Simulation summary

Task: estimate the PBE+D3(BJ) result for a two-dimensional (2D) nanosheet of Sb₂SSeTe in R3m (1 layer).
Answer: ΔH_f -0.13 eV per atom

Task: estimate the rev-vdW-DF2 result for Sn2Sb2Te5 in R3m.
Answer: ΔH_f -0.19 eV per atom

Q: What does PW91 give for cadmium metasilicate in C2/m (remark: doubtful: it includes the strain energy of another functional's geometry)?
A: The ΔH_f is -1.80 eV per atom.
When CdSiO3 (phase not stated) is measured, the formation enthalpy is -283.9 kcal/mol, or -2.462 eV/atom (298 K).

Q: What does PET-OMat-S (machine-learned potential) give for a two-dimensional (2D) nanosheet of Al₅GaSe₄S₂?
A: The ΔH_f is -0.74 eV per atom.

Task: estimate the r²SCAN result for ordered W₀.₅Mo₀.₅O₃ in Pm (remark: doubtful: it includes the strain energy of another functional's geometry).
Answer: ΔH_f -2.13 eV per atom

Task: estimate the PET-OMat-S (machine-learned potential) result for IrCu5Al4 in C2/m.
Answer: ΔH_f -0.23 eV per atom

Q: What does MACE-MPA-0 (machine-learned potential) give for CoNiGeSi in P2₁?
A: The ΔH_f is -0.36 eV per atom.

Task: estimate the GGA-PBEsol result for YAlO3 in R32.
Answer: ΔH_f -3.19 eV per atom
Measurements on YAlO3 (perovskite, Pnma) find a formation enthalpy of -1813.4 kJ/mol (298 K).

Q: What does rev-vdW-DF2 give for a two-dimensional (2D) nanosheet of BiSbSe₃ in R3m (1 layer)?
A: The ΔH_f is -0.24 eV per atom.

Task: estimate the DFT-LDA result for Li₁₂Cl₉I₂Br in C2/m.
Answer: ΔH_f -2.02 eV per atom

Q: What does GGA-PBEsol give for defect chalcopyrite cadmium thioaluminate in I4̄?
A: The ΔH_f is -0.97 eV per atom.

Task: estimate the GGA-PBEsol result for tetragonal dimanganese arsenide (remark: doubtful: it includes the strain energy of another functional's geometry).
Answer: ΔH_f -0.15 eV per atom

Task: estimate the PBE+D3(BJ) result for a two-dimensional (2D) nanosheet of BiAsSeTe₂ in R3m (1 layer).
Answer: ΔH_f -0.08 eV per atom

Task: estimate the GGA-PBEsol result for CrTaN2 in Cm (remark: not the ground state).
Answer: ΔH_f -0.60 eV per atom

Q: What does GGA-PBE give for chalcopyrite copper gallium telluride in I4̄2d?
A: The ΔH_f is -0.30 eV per atom.
Experimentally, it has a formation enthalpy of -168.2 kJ/mol.

Task: estimate the PBE+D3(BJ) result for a sheet of In3GaSe4 in P21/m (1 layer).
Answer: ΔH_f -0.42 eV per atom

Task: estimate the TPSS result for LaAg2 in Fd-3m (remark: doubtful: it includes the strain energy of another functional's geometry).
Answer: ΔH_f -0.15 eV per atom

Task: estimate the DFT-LDA result for ordered WSe₀.₅Te₁.₅ in C2/m (remark: doubtful: it includes the strain energy of another functional's geometry).
Answer: ΔH_f -0.11 eV per atom

Q: What does GGA-PBEsol give for PtAl in P4/mmm (remark: doubtful: it includes the strain energy of another functional's geometry)?
A: The ΔH_f is -0.94 eV per atom.
Experimentally, PtAl (P213) has a formation enthalpy of -47.95 kcal/mol (298 K).

Task: estimate the SevenNet-0 (machine-learned potential) result for MgCd2In2SiO8 in Cm.
Answer: ΔH_f -1.79 eV per atom

Q: What does PET-OMAD-S+D3(BJ) (machine-learned potential) give for antifluorite potassium telluride?
A: The ΔH_f is -1.00 eV per atom.

Q: What does GGA-PBEsol give for LiLaSb₂ in P4/nmm?
A: The ΔH_f is -0.93 eV per atom.

Q: What does PBE+D3(BJ) give for ordered AlTe₀.₅Se₀.₅ in P6̄m2?
A: The ΔH_f is -0.44 eV per atom.

Q: What does r²SCAN give for Rb₂Pd₃Se₄ in Fddd?
A: The ΔH_f is -0.84 eV per atom.

Q: What does r²SCAN give for Al₂GeSiO₇ in Cm (remark: doubtful: it includes the strain energy of another functional's geometry)?
A: The ΔH_f is -2.81 eV per atom.

Task: estimate the SevenNet-l3i5 (machine-learned potential) result for ScInGa₂O₆ in R3.
Answer: ΔH_f -2.15 eV per atom

Q: What does r²SCAN give for Y2Lu2S3O3 in C2?
A: The ΔH_f is -2.98 eV per atom.

Task: estimate the LAK result for a two-dimensional (2D) nanosheet of MgSn₃O₄ in Amm2 (1 layer) (remark: doubtful: it includes the strain energy of another functional's geometry).
Answer: ΔH_f -1.70 eV per atom

Q: What does r²SCAN give for ordered SnSe₀.₅Te₀.₅ in R3̄m (remark: doubtful: it includes the strain energy of another functional's geometry)?
A: The ΔH_f is -0.32 eV per atom.

Task: estimate the GGA-PBEsol result for Pb₃Sn₂Se₄S in Cm.
Answer: ΔH_f -0.50 eV per atom

Task: estimate the PBE+D3 result for LiBi₄Sb₄InTe₁₄ in P2/m (remark: doubtful: it includes the strain energy of another functional's geometry).
Answer: ΔH_f -0.24 eV per atom

Task: estimate the DFT-LDA result for MgSc₃ in Imm2 (remark: doubtful: it includes the strain energy of another functional's geometry).
Answer: ΔH_f 0.03 eV per atom